Simulation summary

When the (112̄0) facet of ordered Sc₀.₅In₀.₅N (R3̄m) (film thickness 8.1 Å) is calculated with PBE (remark: doubtful: it includes the strain energy of another functional's geometry), the surface energy is 2.07 J/m².